## Ti2RhGa (F-43m)
r²SCAN results
volume: 15.0 Å³ per atom

## Cu2PdSe3 (C2/m)
r²SCAN results
reflectance (450 nm): 40 %
reflectance (550 nm): 45 %
reflectance (633 nm): 57 %
reflectance (650 nm): 57 %

## BaMoF6 (P-1)
r²SCAN+U shifted to the HSE06 gap results
refractive index at 589 nm (at 42° from c): 1.62
refractive index at 589 nm (at 37° from b): 1.67
refractive index at 589 nm (at 45° from a): 1.70

## SrAu4Sn12 (Im-3), Sn-119 Mossbauer data
r²SCAN results
isomer shift against CaSnO3 or SnO2 (Sn): 2.22 mm/s
quadrupole splitting (Sn): 0.57 mm/s
field gradient Vzz (Sn): -6.45 ×10²¹ V/m²
field gradient's asymmetry (Sn): 0.67

## Pb2ScPaO6 (C2/m)
r²SCAN results
electron mass (at 4° from the normal to the bc plane): 0.25 m_e
electron mass (along b): 0.41 m_e
electron mass (at 4° from c): 0.71 m_e

## NaCa2SbBr8 (P2/m)
r²SCAN results
r2SCAN gap without the coupling: 2.70 eV

## Mg2Ag3Zn4 (C2/m)
r²SCAN results
colour CIELAB (L*): 91
colour CIELAB (a*): 0.00
colour CIELAB (b*): 2
colour CIELAB (C*): 2

## Ba4AlAs4 (P42/nmc)
r²SCAN+rVV10 results
states at the Fermi level per eV per atom of its element (Ba 5d): 0.28
states at the Fermi level per eV per atom of its element (Al 3p): 0.009
states at the Fermi level per eV per atom of its element (As 4s): 0.008
states at the Fermi level per eV per atom of its element (As 4p): 1.65

## BaC2O4 (P-1)
r²SCAN results
bulk modulus: 43 GPa

## La8SbAs3Te4 (R-3m)
r²SCAN+rVV10 results
field gradient Vzz (Sb): 1.65 ×10²¹ V/m²
field gradient's asymmetry (Sb): 0.00
quadrupole coupling size (Sb): 21.7 MHz
highest NQR line (Sb): 6.51 MHz
field gradient Vzz (As): 0.94 ×10²¹ V/m²
field gradient's asymmetry (As): 0.17

## V3W3Mo (P-1)
r²SCAN results
states at Fermi level with spin-orbit coupling: 0.62 per eV per atom

## LiYb4AuO8 (Cmmm)
r²SCAN results
electron density of states mass: 15 m_e
effective density of conduction states at 300 K: 1.4e+21 per cm³
distance to the next conduction band of its spin: 0.00 eV
hole mass: 3.1 m_e
hole density of states mass: 6.8 m_e
effective density of valence states at 300 K: 4.4e+20 per cm³

## Ca2AgGa2 (P4/mbm)
r²SCAN results
states at the Fermi level per eV per atom of its element (Ca 3d): 0.32
states at the Fermi level per eV per atom of its element (Ag 4d): 0.038
states at the Fermi level per eV per atom of its element (Ga 4s): 0.029
states at the Fermi level per eV per atom of its element (Ga 4p): 0.61

## Pd2Cu4Au5 (P-1)
r²SCAN results
energy of formation: -0.07 eV per atom

## Zr4SnC2Te (P-6m2)
r²SCAN results
mean Bader basin volume (Zr): 14.0 Å³
mean Bader basin volume (Sn): 30.3 Å³
mean Bader basin volume (C): 15.6 Å³
mean Bader basin volume (Te): 28.1 Å³

## LiPb2GaCl6 (R3)
r²SCAN+rVV10 results
electron density of states mass: 4.4 m_e
effective density of conduction states at 300 K: 2.3e+20 per cm³
distance to the next conduction band: 0.13 eV
hole mass: 4.1 m_e
hole density of states mass: 4.6 m_e
effective density of valence states at 300 K: 2.5e+20 per cm³

## Au3InGa2 (P21/m)
r²SCAN results
electrons per atom (filled shells, Au 5d): 9.6
band centre from the Fermi level (filled shells, Au 5d): -5.11 eV
electrons per atom (filled shells, In 5s): 1.3
band centre from the Fermi level (filled shells, In 5s): -5.40 eV
electrons per atom (filled shells, In 5p): 1.9
band centre from the Fermi level (filled shells, In 5p): -3.89 eV

## Zr2Pt9Ge (P4/mmm)
r²SCAN results
resistivity times mean free path along worst axis: 64.0 ×10⁻¹⁶ Ω m²

## AgAu5Zn4 (P4/mmm)
r²SCAN results
shear modulus: 20.9 GPa
Young's modulus: 59.5 GPa
Poisson ratio: 0.43
density: 14.1 g/cm³
hydrostatic bulk modulus: 133 GPa
universal anisotropy index: 12

## Mg2Ga4Al (I4/mmm)
r²SCAN results
wavelength (dip in reflectance): 700 nm
reflectance (dip in reflectance): 62 %

## Mg2Pd2AgZn5 (P4/mbm)
r²SCAN results
states at the Fermi level: 0.29 per eV per atom

## La3MgAg4 (P4/mmm)
r²SCAN results
resistivity times mean free path along worst axis: 17.2 ×10⁻¹⁶ Ω m²

## C14H8BrFe2NO6S2 (P-1)
r²SCAN+rVV10 results
nearest neighbours (C–Br): 1.90 Å

## CaCu6Ga6 (Immm)
r²SCAN results
elastic constant (C11): 176 GPa
elastic constant (C12): 68.5 GPa
elastic constant (C13): 73.6 GPa
elastic constant (C22): 224 GPa
elastic constant (C23): 51.3 GPa
elastic constant (C33): 203 GPa